Compound  Space group  System  Functional  Result
ScTl2BiS4  P2/m  P substituting for S (6-fold site), 1 in 16  r²SCAN  lattice constant a 6.952 Å; lattice constant b 3.938 Å; lattice constant c 7.679 Å; mean distance from the doped site to its 6 nearest neighbours 2.888 Å; change in volume per atom -0.960 %
TaCuZn2  P4mm, no. 99  -  r²SCAN  lattice constant a 2.821 Å; lattice constant c 7.133 Å
CaCu2O3  Pmmn, no. 59  Sb replacing Cu, substituted fraction x = 1/16  r²SCAN  lattice constant a 4.142 Å; lattice constant b 10.15 Å; lattice constant c 3.610 Å; mean distance from the doped site to its 4 nearest neighbours 2.045 Å; change in volume per atom 3.589 %
Hf4ZnN2  P21/m, no. 11  -  r²SCAN  lattice constant a 3.302 Å; lattice constant b 11.42 Å; lattice constant c 5.763 Å
Pt4S2Se3Te3  -  Bi substituting for Te (site 1 of 3) in a sheet, 1 in 6  r2SCAN+D3(BJ)  lattice constant a 3.741 Å; lattice constant b 6.532 Å; height between the outermost atoms 8.396 Å; mean distance from the doped site to its 3 nearest neighbours 2.739 Å; change in area per atom -0.492 %
Ca2SnS4  Ama2, no. 40  -  HSE  lattice constant a 9.726 Å; lattice constant b 10.18 Å; lattice constant c 7.008 Å
CoAuSn2  P-3m1  Fe substituting for Co, 1 in 9  r²SCAN  lattice constant a 4.108 Å; lattice constant c 5.320 Å; mean distance from the doped site to its 8 nearest neighbours 2.674 Å; change in volume per atom 0.852 %
ilmenite-type zinc metasilicate  R-3, no. 148  Pt replacing Zn, 7.14% Pt doping  HSE  lattice constant a 4.748 Å; lattice constant c 13.95 Å; mean distance from the doped site to its 3 nearest neighbours 2.143 Å; change in volume per atom 1.182 %
Y2Pt3AlGe4  P-4m2  Si substituting for Ge (site 3 of 3), 1 in 16  r²SCAN  lattice constant a 4.050 Å; lattice constant c 11.12 Å; mean distance from the doped site to its 5 nearest neighbours 2.473 Å; change in volume per atom -0.323 %
Sc4RhPt2Pd  R-3m, no. 166  Al replacing Pt, substituted fraction x = 1/8  r²SCAN  lattice constant a 4.629 Å; lattice constant c 22.70 Å; mean distance from the doped site to its 8 nearest neighbours 2.890 Å; change in volume per atom 0.699 %
ordered In0.875Ga0.125Se  R3m, no. 160  -  HSE06+D3  lattice constant a 7.988 Å; lattice constant c 25.59 Å; density 5.303 g/cm³; mean distance to the nearest neighbour 2.593 Å; mean spacing of the layers 8.529 Å
aluminium telluride (Al2Te3)  Cc, no. 9  Ge replacing Al (site 2 of 2), substituted fraction x = 1/24  r²SCAN  lattice constant a 7.324 Å; lattice constant b 12.88 Å; lattice constant c 7.287 Å; mean distance from the doped site to its 4 nearest neighbours 2.768 Å; change in volume per atom 0.302 %
Na3AlAs2  Ibam, no. 72  Se replacing As, substituted fraction x = 1/16  r²SCAN  lattice constant a 6.955 Å; lattice constant b 13.60 Å; lattice constant c 6.179 Å; mean distance from the doped site to its 2 nearest neighbours 2.599 Å; change in volume per atom 0.865 %
ScInGaN3  P3m1, no. 156  -  r²SCAN  lattice constant a 3.414 Å; lattice constant c 16.38 Å
ScTaRuIr  F-43m  -  r²SCAN  lattice constant a 6.359 Å
RhCo5Al6  P4/mmm, no. 123  -  r²SCAN  lattice constant a 2.854 Å; lattice constant c 17.09 Å
strontium orthostannate (Sr2SnO4)  P42/ncm, no. 138  Si replacing Sn, substituted fraction x = 1/4  HSE  lattice constant a 5.552 Å; lattice constant c 12.70 Å; mean distance from the doped site to its 6 nearest neighbours 1.832 Å; change in volume per atom -5.747 %
MgMoN2  P63/mmc  Se substituting for N, 1 in 16  r²SCAN  lattice constant a 2.955 Å; lattice constant c 10.78 Å; mean distance from the doped site to its 6 nearest neighbours 2.373 Å; change in volume per atom 5.606 %
HgCoC4N4Se4  P1  P substituting for N, 1 in 8  r²SCAN  lattice constant a 5.193 Å; lattice constant b 7.950 Å; lattice constant c 8.664 Å; mean distance from the doped site to its nearest neighbour 1.584 Å; change in volume per atom 5.951 %
Sr3CoRuO6  R-3c, no. 167  -  r²SCAN  lattice constant a 9.638 Å; lattice constant c 10.97 Å
YRhH6  R-3m  Hf substituting for Y, 1 in 8  r²SCAN  lattice constant a 4.380 Å; lattice constant c 11.65 Å; mean distance from the doped site to its 12 nearest neighbours 2.263 Å; change in volume per atom -1.900 %
Cd2HgS3  P1, no. 1  Bi replacing Hg, substituted fraction x = 1/6  r²SCAN  lattice constant a 5.941 Å; lattice constant b 7.261 Å; lattice constant c 8.397 Å; mean distance from the doped site to its 4 nearest neighbours 2.719 Å; change in volume per atom 2.356 %
stannite Cu2ZnGeS4  I-42m  Cd substituting for Ge, 1 in 4  r²SCAN  lattice constant a 5.288 Å; lattice constant c 10.79 Å; mean distance from the doped site to its 4 nearest neighbours 2.475 Å; change in volume per atom 1.869 %
TiFeCuAl  F-43m, no. 216  -  GGA-PBEsol  lattice constant a 5.856 Å; density 6.423 g/cm³; mean distance to the nearest neighbour 2.536 Å; shortest distance between two atoms 2.536 Å